DFT results

1. VWSi₄ (P4/mmm): r²SCAN formation energy from the elements -0.35 eV per atom
2. VRh₂Ga (P4/mmm), (110) slab, 3.9 Å thin film: HSE06 density of states N(E) averaged over approximately E_F ± 0.2 eV 0.826 states/eV per atom